Calculations on LaY2ScSe6 (R3) with r²SCAN+rVV10 and r²SCAN yield a ⟨ħω_LO⟩ of 29 meV.

Calculations on CaCo(CO3)2 (R-3) with r²SCAN+U yield a frequency of the highest phonon mode of 1555 1/cm, a highest zone-centre LO frequency of 1555 1/cm, a centroid of the phonon DOS of 555 1/cm, a Debye temperature θ<sub>D</sub> from the average phonon frequency of 1066 K, a maximum phonon gap width Δω<sub>max</sub> of 304 1/cm and a ZPVE of 103.3 meV/atom.

Calculations on cubic HfRuIrIn (F-43m, No. 216) with r²SCAN yield a median phonon energy weighted by contribution to the resistivity at 77 K of 15 meV.

With r²SCAN, we obtain for tetragonal Sc<sub>2</sub>SiO<sub>5</sub> (I4<sub>1</sub>/amd, No. 141) (absolute temperature 300 K) an a-axis lattice thermal conductivity of a single 100 nm grain of 8.9 W/mK, a κ<sub>L</sub> ∥ b (within one 100 nm grain) of 8.9 W/mK and an intragranular κ<sub>lat</sub> along the c axis (grain size 100 nm) of 3.7 W/mK.

With r²SCAN, we obtain for rhombohedral Sn<sub>4</sub>P<sub>3</sub> (R-3m, No. 166) an axial thermal expansivity (1/a)(da/dT) at 300 K of 15.3 ppm/°C, an α<sub>b</sub> (300 K) of 15.3 ppm/°C and an α<sub>c</sub>(300 K) of 23.0 ppm/°C.

Calculations on trigonal Na<sub>14</sub>Mn<sub>2</sub>O<sub>9</sub> (P-3, No. 147) with r²SCAN+U and HSE06 yield a frequency ω of the strongest infrared-active mode of 316 1/cm, an IR intensity of the most intense mode of 1628 km/mol, a combined IR intensity of all vibrational modes of 7524 km/mol and an ω<sub>LO</sub>,max of 506 1/cm.

With r²SCAN, we obtain for rhombohedral Ba<sub>3</sub>Mo<sub>2</sub>O<sub>9</sub> (R-3c, No. 167) a Mo–O nearest-neighbor distance of 1.80 Å and a Ba–O nearest-neighbor distance of 2.80 Å.

With HSE06+SOC, we obtain for electrons as charge carriers in rhombohedral Ge<sub>4</sub>Te<sub>3</sub>Se (R3m, No. 160) a maximum S²σ/τ at 300 K for abs(S) ≥ 100 μV/K of 4.0 ×10¹⁰ W/(m K² s) and a maximum S²σ/τ at 600 K for abs(S) ≥ 100 μV/K of 9.7 ×10¹⁰ W/(m K² s).

With r²SCAN+U and HSE06, we obtain for monoclinic BaV<sub>4</sub>O<sub>8</sub> (C2/m, No. 12) (remark: has imaginary modes) a high-frequency dielectric constant ε<sub>∞</sub> of 4.28, a refractive index of 2.07, an optical anisotropy Δn of 0.633, a R (below E<sub>g</sub>) of 0.121, an optical polarizability of 23.6 Å³ per formula unit and an ω<sub>LO</sub>,max of 746 1/cm.

With r²SCAN+rVV10, we obtain for monoclinic NiPS<sub>3</sub> (C2/m, No. 12) a F<sub>vib</sub>(50 K) of 50 meV/atom, a F<sub>vib</sub>(100 K) of 48 meV/atom, a F<sub>vib</sub>(200 K) of 36 meV/atom, a F<sub>vib</sub>(298 K) of 15 meV/atom, a F<sub>vib</sub>(600 K) of -89 meV/atom and a F<sub>vib</sub>(1000 K) of -284 meV/atom.

Calculations on valence-band holes in chalcopyrite CuGaSe<sub>2</sub> with r²SCAN+SOC (remark: The undoped crystal's own electrons and holes change the coefficient by 10 μV/K or more up to 10¹⁸ per cm³ at 600 K and up to 10¹⁹ at 900 K, and the second set's often at heavier doping and lower temperature too. Those values, of which some even have their sign reversed, hang on the gap, and on giving electrons and holes the same relaxation time. r2SCAN usually makes a gap too narrow. HSE06 gives these bands a gap of 1.30 eV) yield a thermopower S with 1e+18 carriers/cm³ at 900 K of -88 μV/K, a thermopower S with 1e+19 carriers/cm³ at 900 K of 461 μV/K, a thermopower S with 1e+20 carriers/cm³ at 900 K of 326 μV/K and a thermopower S with 1e+21 carriers/cm³ at 900 K of 160 μV/K.

With HSE06+SOC, we obtain for electrons as charge carriers in tetragonal Ba<sub>2</sub>SrTi<sub>2</sub>O<sub>7</sub> (I4/mmm, No. 139) a thermopower S with 1e+18 carriers/cm³ at 900 K of -641 μV/K, a thermopower S with 1e+19 carriers/cm³ at 900 K of -443 μV/K, a thermopower S with 1e+20 carriers/cm³ at 900 K of -248 μV/K and a thermopower S with 1e+21 carriers/cm³ at 900 K of -77 μV/K.